Calculated properties

| compound | case | method | remark | result |
|---|---|---|---|---|
| otherwise H-covered Si(001)-2×1 | reaction SiH3Cl(g) → SiH3* + Cl* (dissociative adsorption) at the two atoms of one dimer (bare Si and bare Si), 2.36 nm² cell | HSE06-D3(BJ)//r²SCAN+rVV10 with a ωB97M-V cluster correction | not checked against measurements | pre-reaction adsorption energy, negative when bound -0.62 eV; reaction energy ΔE, separated reactants → product -2.53 eV |
| SiO2 (amorphous, OH coverage 4.1 nm⁻²) | reaction O-H* + GaMe3 → O-GaMe2* + CH4 (first ligand exchange), 1.45 nm² supercell | HSE06-D3(BJ)//r²SCAN+rVV10 | not checked against measurements; one patch of a glass that a learned potential made | reactant Ead (negative for exothermic adsorption) -0.75 eV; overall reaction energy ΔE (isolated reactants → isolated products) -1.63 eV; overall reaction energy at the most favourable site found (isolated reactants → isolated products) -1.76 eV; ΔE (separated reactants → adsorbed products, before desorption) -1.71 eV; energy of desorption of the volatile reaction product 0.08 eV |